We ran DFT (PBEsol) on HfZr2B2 (No. 12) (remark: doubtful: it relaxed to a cell whose proportions differ from the given one's by over 8%) and found that its cell volume per atom is 16 Å^3/atom.